Compound  Symmetry  Case  Theory  Result
SnGeO4  P321  at 2 GPa  DFT-LDA  calculated smallest direct gap 2.170 eV
Nb4TaN5  R-3m  -  PET-OMat-S (machine-learned potential)  shear modulus (Hill average) 72.35 GPa; Young's modulus (Hill average) 199.5 GPa; elastic constant C11 372.6 GPa; elastic constant C12 206.2 GPa; elastic constant C13 251.3 GPa; elastic constant C33 308.6 GPa